Crystal	Space group	System	Theory	Remark	Result
monoclinic HfO$_2$	P2$_1$/c, No. 14	Ta at the Hf position, charge 0, spin 1/2, about C1 symmetry, nucleus: Hf with 7 O at 2.04 to 2.24 Å, 3.42 Å from the atom with the most spin	PBEsol on HSE06 geometries	hardly checked against measurements for such a metal; the isotropic part lacks core polarization	Hf-177 isotropic HFCC 27.2 MHz; axial part (A∥ − A$_{iso}$)/2 of the ¹⁷⁷Hf hyperfine tensor -0.52 MHz
V_O defect in a stack of a-Ta$_2$O$_5$ sandwiched between TiN(001) electrodes, with added O at an areal density of 5.2 nm⁻²	-	interface #1, 2.0 Å from the electrode's outermost atomic layer, first shell of 1 Ta and 1 Ti, 8.6×10¹³/cm²	DFT (r2SCAN)	one site in one model; only its sign was checked against measurements	shift of the metal/oxide barrier for electrons (positive toward higher effective work function) -0.02 eV
Si(100)-(2×1), with one H on each dimer atom	-	etch step (*O)2(*SiH)SiH + H(g) → (*O)(*SiH)SiH• + *OH (H• breaking the Si-O back bond, from the O side; O inserted in two of its back bonds), 1.18 nm² cell	HSE06-D3(BJ)//r2SCAN+rVV10	its k-points omit Γ, so the gap may be too wide	calculated E$_g$ of the thin slab before reaction, surface states included 2.23 eV; vacuum-aligned HOMO level of the starting slab -5.53 eV; pre-reaction lowest unoccupied energy level of the slab with respect to vacuum -3.29 eV; calculated thin-slab band gap including surface states after the reaction step and removal of any gaseous product 1.94 eV; vacuum-referenced energy of the slab's highest occupied state after reaction and desorption of any volatile product -5.40 eV; lowest unoccupied eigenvalue of the reacted slab, referenced to the vacuum level, with no gas-phase products present -3.46 eV
one Y atom on free-standing monolayer 1H-MoS2 with a vacancy of one Mo and all its six S neighbours	-	where it lands	r2SCAN+rVV10	this method missed its lab check	distance from the sheet's mid-plane 1.16 Å
amorphous In-Ga oxide (In:Ga = 3:1)	-	In atom (bonded to 5 O; to 6 O without the defect; 2.56 Å from the defect) at interstitial H (charge -1; as a hydroxyl; nearest metals In at 2.6 Å, In at 2.6 Å, In at 2.6 Å, In at 2.8 Å and In at 3.1 Å)	DFT (r2SCAN)	not checked against measurements; a learned potential made the glass; it may ionize in a larger cell; metals trap two of the electrons, and in HSE06 such forms are almost never as stable as charge +1; includes a lasting rearrangement of the glass; without the cell's charged background, about 0.2 eV higher per unit of positive charge; with the core hole its sign may differ	initial-state In 1s core-level binding energy shift relative to the In average in the defect-free film 0.11 eV; initial-state In 1s core-level binding energy shift relative to the same atom in the defect-free structure -0.15 eV
subsurface interstitial P under the Si-terminated C54-TiSi2(111) surface	-	axes a < b < c, 1.5 P atoms/nm², most stable site up to 2.15 Å deep	rev-vdW-DF2	the clean surface is partly reconstructed; a host atom moved far off its site; metastable, as a structure with a displaced host atom lies over 1 eV lower	P vibrational frequency (lowest of three modes, frozen lattice) 189 1/cm; middle of the three vibrational frequencies of P (host atoms fixed) 247 1/cm; P vibrational frequency (highest of three modes, frozen lattice) 394 1/cm
methylated amorphous SiO$_2$ as a model for SiOCH, with 2.8 Si–CH$_3$ nm⁻² and 1.4 OH nm⁻²	-	reaction O-H* + PH3 → O-PH2* + H2, lateral cell area: 1.45 nm²	optB88-vdW//r2SCAN+rVV10	not checked against measurements; one patch of a glass that a learned potential made; the slab may have a lower form	reaction energy from the separated reactants to the adsorbed products -0.04 eV; ΔE$_{rxn}$ (separated reactants → separated products) 0.02 eV; ΔE$_{des}$ (gaseous product) 0.06 eV
Cu substituting for Ni at the Σ3 (112)[1-10] symmetric tilt grain boundary in CsCl-type NiAl	-	4.98 solute atoms per nm²	PBEsol + Landauer transport	the same calculation in r2SCAN missed its lab check on pure metals' clean boundaries; may not be converged	solute-induced increase in specific grain boundary resistance 0.028 fΩ m²; areal resistance 0.309 fΩ m²; mean probability of electron backscattering at the interface 24.5 %; G/A (Landauer) 0.7929 ×10¹⁵ S/m²
organosilicate glass (SiCOH) with one methyl group to three Si (modelled as Si30C10O55H30)	-	reaction Si-O + H2O → Si-OH + H-O of one molecule with one Si-O bond, at one 1.6 Å bond picked as typical, with the attacked Si bonded to 4 O, and the leaving O to 2 Si at an angle of 164° to the bond	r2SCAN+rVV10	the glass is a bond-switching model	ZPE correction to the energy of the unreacted molecule next to the bond (relative to the free gas and bare glass) 0.09 eV; ΔZPE of reaction (vs. free molecule + bare glass) 0.11 eV
the reaction Al(CH3CH(CH2)CH3)2(CH3)* → Al(CH3CH(CH2)CH3)(CH3)* + CH3CH(CH2)CH3* on Al-terminated γ-TiAl(110)	-	-	RPBE//rev-vdW-DF2	the reactant is unbound in this method, so this means little	activation barrier relative to the adsorbed reactant 0.03 eV
GaN	-	As at the N position complexed with a H interstitial defect, charge +1, atom: N with 1 H at 1.03 Å and 3 Ga at 1.97 to 1.98 Å, 1.0 Å from the defect	HSE06 ΔSCF on r2SCAN geometries	such values missed their lab check	N 1s core-level shift relative to the perfect crystal 1.13 eV
Ru(CO)$_2$ adsorbed on O-precovered Ru(0001) with 11.8 O atoms per nm²	-	simulation cell of 1.02 nm² in the surface plane	optB88-vdW//rev-vdW-DF2	the same calculation in rev-vdW-DF2 missed its lab check on clean surfaces	ΔE$_{form}$ (ref. Ru(s), CH$_4$(g), H$_2$O(g), H$_2$(g)) 3.84 eV; coverage-induced change in adsorption energy from the clean surface (positive if weaker) 1.13 eV
gaseous SnCp(OH)	-	name: (cyclopentadienyl)(hydroxo)tin	ωB97X-D3(BJ)	-	q$_{Hirshfeld}$(Sn) 0.41 e; Hirshfeld charge of the cyclopentadienyl ligand -0.13 e; total Hirshfeld charge on the hydroxido ligand -0.29 e
amorphous InGaZnO4 of low density (4.75 g/cm³)	-	Ga atom (neighbours O at 1.81, 1.83, 1.94 and 1.97 Å; nearest metal Zn at 2.87 Å), defect-free, quenched sample 7	LAK ΔSCF on r2SCAN geometries	not checked against measurements; a learned potential made the glass	E$_B$(Ga 2p) − ⟨E$_B$(Ga 2p, defect-free film)⟩ 0.33 eV
reactant-side complex on the gas-phase pathway from HN(CH$_3$)$_2$ + cyclo[OSiH$_2$OSiH$_2$OSiH$_2$OSiH$_2$] to CH$_3$N(CH$_3$)SiH$_2$OSiH$_2$OSiH$_2$OSiH$_2$OH	-	singlet; second reactant: a molecular model of a siloxane ring of four Si; surface modeled: silica	PBE0-D3(BJ)//ωB97X-D3(BJ)	not checked against measurements	enthalpy change from the free reactants at 298 K -31.7 kJ/mol
clean (110) surface of copper	-	reaction HfCl4 → HfCl3* + Cl*, lateral cell area: 1.08 nm²	r2SCAN+rVV10	the saddle may be that of another motion	d$_{TS}$(Hf–Cl) of the bond cleaved in the reaction 4.14 Å; lower limit of the transition-state imaginary frequency 15 1/cm; zero-point correction to the activation energy measured from the separated reactants 0.00 eV